First-principles data

LDA on r2SCAN+rVV10 geometries gives a polar tetragonal (P4mm) PbTiO3(001) slab between the (001) faces of two short-circuited iron electrodes (17 cation planes thick, ending in PbO, bcc Fe strained to fit the film, abrupt single-domain model) (remark: the same calculation in HSE06 missed its lab check; carriers spilled into the film in r2SCAN+rVV10, so barriers and fields reflect a pinned band edge, not the interface; electrons in the film probably pin an interface's barrier) an EC − EF at the interface that the polarisation points away from of 0.47 eV, an electron Schottky barrier height with polarization pointing toward the interface of -0.09 eV, a Schottky barrier for holes ΦBp (P away from the contact) of 1.14 eV and a hole barrier height for polarization directed toward the interface of 1.70 eV. RPBE on r2SCAN+rVV10 geometries gives a short-circuited metal-ferroelectric-metal capacitor of P4mm PbZr0.5Ti0.5O3(001) with LaO-terminated LaNiO3(001) as the metal (17 cation planes thick, ending in (Zr,Ti)O2, ordered alloy, cubic perovskite LaNiO3 strained to fit the film, abrupt single-domain model) (remark: the same calculation in HSE06 missed its lab check; the electrode is strained by up to 5.1%; sensitive to spin; carriers spilled into the film in r2SCAN+rVV10, so barriers and fields reflect a pinned band edge, not the interface) an EC − EF at the interface that the polarisation points away from of 1.62 eV, an electron Schottky barrier height with polarization pointing toward the interface of -0.10 eV, a Schottky barrier for holes ΦBp (P away from the contact) of 0.90 eV and a hole barrier height for polarization directed toward the interface of 2.62 eV. PBEsol on r2SCAN+rVV10 geometries gives a shorted capacitor of wurtzite GaN (0001) between N-ended VN(111) electrodes (8 cation planes thick, rock-salt VN strained to fit the film, abrupt single-domain model) (remark: the same calculation in HSE06 missed its lab check; an electrode reconstructed; sensitive to spin; in GaN, electron barriers came out too high and hole barriers too low) an EC − EF at the interface that the polarisation points away from of 0.64 eV, an electron Schottky barrier height with polarization pointing toward the interface of 0.88 eV, a Schottky barrier for holes ΦBp (P away from the contact) of 1.28 eV and a hole barrier height for polarization directed toward the interface of 1.04 eV. TASK on r2SCAN+rVV10 geometries gives a wurtzite Al0.67Sc0.33N(0001) capacitor with short-circuited Pt(111) electrodes (8 cation planes thick, ordered alloy with zigzag chains of the rarer cation, fcc Pt strained to fit the film, abrupt single-domain model, with Al in place of the metal of the electrode's first plane at its top interface, polarized toward the top interface) (remark: the same calculation in HSE06 missed its lab check; an electrode reconstructed) an EC − EF at the interface that the polarisation points away from of 2.25 eV, an electron Schottky barrier height with polarization pointing toward the interface of 1.77 eV, a Schottky barrier for holes ΦBp (P away from the contact) of 1.60 eV and a hole barrier height for polarization directed toward the interface of 2.07 eV. LDA on r2SCAN+rVV10 geometries predicts that a wurtzite Ga0.67Sc0.33N(0001) capacitor with Zr-terminated ZrB2(0001) electrodes under short-circuit boundary conditions (8 cation planes thick, ordered alloy with zigzag chains of the rarer cation, AlB2-type ZrB2 strained to fit the film, single domain) (remark: the same calculation in HSE06 missed its lab check; an interface reacted; carriers spilled into the film in r2SCAN+rVV10, so barriers and fields reflect a pinned band edge, not the interface) has an EC − EF at the interface that the polarisation points away from of -0.27 eV, an electron Schottky barrier height with polarization pointing toward the interface of 1.44 eV, a Schottky barrier for holes ΦBp (P away from the contact) of 3.36 eV and a hole barrier height for polarization directed toward the interface of 1.66 eV. r2SCAN+rVV10 predicts that a shorted capacitor of wurtzite ZnO (0001) between MoSi2(110) electrodes (8 cation planes thick, tetragonal MoSi2 strained to fit the film, abrupt single-domain model) (remark: the same calculation in HSE06 missed its lab check; the electrode is strained by up to 5.6%; carriers spilled into the film in r2SCAN+rVV10, so barriers and fields reflect a pinned band edge, not the interface) has an EC − EF at the interface that the polarisation points away from of -0.76 eV, an electron Schottky barrier height with polarization pointing toward the interface of 0.16 eV, a Schottky barrier for holes ΦBp (P away from the contact) of 1.94 eV and a hole barrier height for polarization directed toward the interface of 1.03 eV. HSE06 band edges on the r2SCAN+rVV10 line-up predicts that a wurtzite Al0.67Sc0.33N(0001) capacitor with short-circuited W(110) electrodes (8 cation planes thick, ordered alloy with zigzag chains of the rarer cation, bcc W strained to fit the film, abrupt single-domain model, with 1/3 N added for each outermost cation at its top interface, polarized toward the top interface) (remark: this method missed its lab check) has an EC − EF at the interface that the polarisation points away from of 1.30 eV, an electron Schottky barrier height with polarization pointing toward the interface of 1.95 eV, a Schottky barrier for holes ΦBp (P away from the contact) of 2.96 eV and a hole barrier height for polarization directed toward the interface of 2.31 eV. HSE06 band edges on the r2SCAN+rVV10 line-up gives a short-circuited TiC(111)/ZrO2(001)/TiC(111) capacitor with a polar Pca2_1 film and Ti-terminated electrodes (8 cation planes thick, rock-salt TiC strained to fit the film, abrupt single-domain model, polarization counted from cubic fluorite) (remark: this method missed its lab check; the film became distorted at an interface) an EC − EF at the interface that the polarisation points away from of 0.94 eV, an electron Schottky barrier height with polarization pointing toward the interface of 0.81 eV, a Schottky barrier for holes ΦBp (P away from the contact) of 4.60 eV and a hole barrier height for polarization directed toward the interface of 4.72 eV. PBEsol on r2SCAN+rVV10 geometries predicts that a shorted capacitor of tetragonal (P4mm) BaTiO3 (001) between Ru(0001) electrodes (11 cation planes thick, ending in TiO2, hcp Ru strained to fit the film, abrupt single-domain model) (remark: the same calculation in HSE06 missed its lab check; carriers spilled into the film in r2SCAN+rVV10, so barriers and fields reflect a pinned band edge, not the interface) has an EC − EF at the interface that the polarisation points away from of -0.02 eV, an electron Schottky barrier height with polarization pointing toward the interface of -0.28 eV, a Schottky barrier for holes ΦBp (P away from the contact) of 1.81 eV and a hole barrier height for polarization directed toward the interface of 2.07 eV. PBEsol on r2SCAN+rVV10 geometries gives a short-circuited stack of SrO-terminated SrRuO3(001) bottom electrode, tetragonal P4mm PbTiO3 (001) film and Pd(001) top electrode (17 cation planes thick, ending in TiO2, cubic perovskite SrRuO3 and fcc Pd strained to fit the film, abrupt single-domain model, polarized away from the top interface) (remark: the same calculation in HSE06 missed its lab check; carriers spilled into the film in r2SCAN+rVV10, so barriers and fields reflect a pinned band edge, not the interface) an EC − EF at the interface that the polarisation points away from of 0.78 eV, an electron Schottky barrier height with polarization pointing toward the interface of -0.35 eV, a Schottky barrier for holes ΦBp (P away from the contact) of 0.85 eV and a hole barrier height for polarization directed toward the interface of 1.99 eV. PBEsol with a finer k-mesh on r2SCAN+rVV10 geometries gives a short-circuited stack of SrO-terminated SrRuO3(001) bottom electrode, tetragonal P4mm PbTiO3 (001) film and Al(001) top electrode (17 cation planes thick, ending in TiO2, cubic perovskite SrRuO3 and fcc Al strained to fit the film, abrupt single-domain model, polarized away from the top interface) (remark: the same calculation in HSE06 missed its lab check; an electrode reconstructed; carriers spilled into the film in r2SCAN+rVV10, so barriers and fields reflect a pinned band edge, not the interface) an EC − EF at the interface that the polarisation points away from of -0.07 eV, an electron Schottky barrier height with polarization pointing toward the interface of -0.17 eV, a Schottky barrier for holes ΦBp (P away from the contact) of 1.72 eV and a hole barrier height for polarization directed toward the interface of 1.82 eV. LDA on r2SCAN+rVV10 geometries predicts that a shorted capacitor of tetragonal (P4mm) PbZr0.5Ti0.5O3 (001) between Co-ended CoAl(001) electrodes (17 cation planes thick, ending in (Zr,Ti)O2, ordered alloy, CsCl-type CoAl strained to fit the film, abrupt single-domain model) (remark: the same calculation in HSE06 missed its lab check; sensitive to spin; a band edge is near the Fermi level in r2SCAN+rVV10, so carriers may spill into the film) has an EC − EF at the interface that the polarisation points away from of 1.10 eV, an electron Schottky barrier height with polarization pointing toward the interface of -0.02 eV, a Schottky barrier for holes ΦBp (P away from the contact) of 1.25 eV and a hole barrier height for polarization directed toward the interface of 2.38 eV. LDA on r2SCAN+rVV10 geometries predicts that a shorted capacitor of tetragonal (P4mm) BaTiO3 (001) between Pt(001) electrodes (17 cation planes thick, ending in BaO, fcc Pt strained to fit the film, abrupt single-domain model, with La in place of all the outermost cations at its top interface, polarized away from the top interface, reached by spontaneous reversal from the opposite polarity) (remark: the same calculation in HSE06 missed its lab check) has an EC − EF at the interface that the polarisation points away from of 0.81 eV, an electron Schottky barrier height with polarization pointing toward the interface of 0.90 eV, a Schottky barrier for holes ΦBp (P away from the contact) of 0.97 eV and a hole barrier height for polarization directed toward the interface of 0.88 eV. PBEsol on r2SCAN+rVV10 geometries gives a wurtzite Al0.67Sc0.33N(0001) capacitor with short-circuited Mo(110) electrodes (8 cation planes thick, ordered alloy with zigzag chains of the rarer cation, bcc Mo strained to fit the film, abrupt single-domain model, with 1/3 H added for each outermost cation at its top interface, polarized toward the top interface) (remark: the same calculation in HSE06 missed its lab check) an EC − EF at the interface that the polarisation points away from of 0.85 eV, an electron Schottky barrier height with polarization pointing toward the interface of 1.15 eV, a Schottky barrier for holes ΦBp (P away from the contact) of 2.02 eV and a hole barrier height for polarization directed toward the interface of 1.73 eV. RPBE on r2SCAN+rVV10 geometries predicts that a VN(001)/P4mm-BaTiO3(001)/VN(001) capacitor under short-circuit boundary conditions (16 cation planes thick, ending in TiO2 below and BaO above, rock-salt VN strained to fit the film, abrupt single-domain model, polarized away from the top interface) (remark: the same calculation in HSE06 missed its lab check; carriers spilled into the film in r2SCAN+rVV10, so barriers and fields reflect a pinned band edge, not the interface) has an EC − EF at the interface that the polarisation points away from of -0.41 eV, an electron Schottky barrier height with polarization pointing toward the interface of -0.09 eV, a Schottky barrier for holes ΦBp (P away from the contact) of 2.33 eV and a hole barrier height for polarization directed toward the interface of 2.01 eV. RPBE on r2SCAN+rVV10 geometries gives a short-circuited metal-ferroelectric-metal capacitor of P4mm KNbO3(001) with SrO-terminated SrMoO3(001) as the metal (17 cation planes thick, ending in NbO2, cubic perovskite SrMoO3 strained to fit the film, started as one domain, polarity named as it started) (remark: the same calculation in HSE06 missed its lab check; the film split into two opposed domains, so its polarization and field are only means; sensitive to the k-mesh; carriers spilled into the film in r2SCAN+rVV10, so barriers and fields reflect a pinned band edge, not the interface; rough, as the potential in the film isn't linear) an EC − EF at the interface that the polarisation points away from of -0.39 eV, an electron Schottky barrier height with polarization pointing toward the interface of -0.40 eV, a Schottky barrier for holes ΦBp (P away from the contact) of 2.01 eV and a hole barrier height for polarization directed toward the interface of 2.02 eV. PBEsol with a finer k-mesh on r2SCAN+rVV10 geometries gives a polar tetragonal (P4mm) KNbO3(001) slab between the (001) faces of two short-circuited vanadium electrodes (16 cation planes thick, ending in NbO2 below and KO above, bcc V strained to fit the film, abrupt single-domain model, polarized away from the top interface, reached by spontaneous reversal from the opposite polarity) (remark: the same calculation in HSE06 missed its lab check; the electrode is strained by up to 5.8%; sensitive to the k-mesh; carriers spilled into the film in r2SCAN+rVV10, so barriers and fields reflect a pinned band edge, not the interface) an EC − EF at the interface that the polarisation points away from of -0.29 eV, an electron Schottky barrier height with polarization pointing toward the interface of -0.14 eV, a Schottky barrier for holes ΦBp (P away from the contact) of 1.84 eV and a hole barrier height for polarization directed toward the interface of 1.70 eV. PBEsol on r2SCAN+rVV10 geometries gives a shorted capacitor of tetragonal (P4mm) PbTiO3 (001) between RuO2-ended SrRuO3(001) electrodes (17 cation planes thick, ending in PbO, cubic perovskite SrRuO3 strained to fit the film, abrupt single-domain model, with La in place of all the outermost cations at its top interface, polarized away from the top interface) (remark: the same calculation in HSE06 missed its lab check; sensitive to spin; carriers spilled into the film in r2SCAN+rVV10, so barriers and fields reflect a pinned band edge, not the interface) an EC − EF at the interface that the polarisation points away from of 0.50 eV, an electron Schottky barrier height with polarization pointing toward the interface of -0.15 eV, a Schottky barrier for holes ΦBp (P away from the contact) of 1.16 eV and a hole barrier height for polarization directed toward the interface of 1.82 eV. LDA on r2SCAN+rVV10 geometries gives (001)-oriented polar orthorhombic HfO2 (space group Pca2_1) between short-circuited (110)-oriented molybdenum electrodes (10 cation planes thick, bcc Mo strained to fit the film, abrupt single-domain model, polarization counted from cubic fluorite) (remark: the same calculation in HSE06 missed its lab check) an EC − EF at the interface that the polarisation points away from of 1.57 eV, an electron Schottky barrier height with polarization pointing toward the interface of 1.99 eV, a Schottky barrier for holes ΦBp (P away from the contact) of 2.73 eV and a hole barrier height for polarization directed toward the interface of 2.31 eV. TASK on r2SCAN+rVV10 geometries gives (111)-oriented polar orthorhombic HfO2 (space group Pca2_1) between short-circuited (0001)-oriented ruthenium electrodes (6 cation planes thick, hcp Ru strained to fit the film, abrupt single-domain model, polarization counted from cubic fluorite, with 1/2 O removed for each outermost cation at its top interface, polarized toward the top interface) (remark: the same calculation in HSE06 missed its lab check) an EC − EF at the interface that the polarisation points away from of 2.50 eV, an electron Schottky barrier height with polarization pointing toward the interface of 2.31 eV, a Schottky barrier for holes ΦBp (P away from the contact) of 3.30 eV and a hole barrier height for polarization directed toward the interface of 3.49 eV. spin-polarized r2SCAN+rVV10 on geometries relaxed without spin predicts that a shorted capacitor of wurtzite Al0.67Sc0.33N (0001) on Pt(111) and under W-ended WN(0001) (8 cation planes thick, ordered alloy with zigzag chains of the rarer cation, fcc Pt and NiAs-type WN strained to fit the film, abrupt single-domain model, polarized toward the top interface) (remark: the same calculation in HSE06 missed its lab check) has an EC − EF at the interface that the polarisation points away from of 1.81 eV, an electron Schottky barrier height with polarization pointing toward the interface of 1.51 eV, a Schottky barrier for holes ΦBp (P away from the contact) of 1.42 eV and a hole barrier height for polarization directed toward the interface of 1.73 eV. TASK on r2SCAN+rVV10 geometries predicts that a shorted metal/Al0.67Sc0.33N/metal structure ((0001)-oriented wurtzite film, Ru(0001) electrodes) (8 cation planes thick, ordered alloy with zigzag chains of the rarer cation, hcp Ru strained to fit the film, abrupt single-domain model, with 1/3 N added for each outermost cation at its top interface, polarized toward the top interface) (remark: the same calculation in HSE06 missed its lab check) has an EC − EF at the interface that the polarisation points away from of 1.80 eV, an electron Schottky barrier height with polarization pointing toward the interface of 2.31 eV, a Schottky barrier for holes ΦBp (P away from the contact) of 2.17 eV and a hole barrier height for polarization directed toward the interface of 1.66 eV. PBEsol with a finer k-mesh on r2SCAN+rVV10 geometries predicts that a short-circuited TaN(111)/Hf0.5Zr0.5O2(001)/TaN(111) capacitor with a polar Pca2_1 film and Ta-terminated electrodes (8 cation planes thick, ordered alloy, rock-salt TaN strained to fit the film, abrupt single-domain model, polarization counted from cubic fluorite, with 1/2 O removed for each outermost cation at its top interface, polarized away from the top interface) (remark: the same calculation in HSE06 missed its lab check; an electrode reconstructed) has an EC − EF at the interface that the polarisation points away from of 1.06 eV, an electron Schottky barrier height with polarization pointing toward the interface of 1.58 eV, a Schottky barrier for holes ΦBp (P away from the contact) of 2.99 eV and a hole barrier height for polarization directed toward the interface of 2.47 eV. r2SCAN+rVV10 gives (001)-oriented polar orthorhombic Hf0.5Zr0.5O2 (space group Pca2_1) between short-circuited (111)-oriented vanadium electrodes (8 cation planes thick, ordered alloy, bcc V strained to fit the film, abrupt single-domain model, polarization counted from cubic fluorite) (remark: the same calculation in HSE06 missed its lab check; an electrode reconstructed) an EC − EF at the interface that the polarisation points away from of 1.05 eV, an electron Schottky barrier height with polarization pointing toward the interface of 1.26 eV, a Schottky barrier for holes ΦBp (P away from the contact) of 3.55 eV and a hole barrier height for polarization directed toward the interface of 3.34 eV.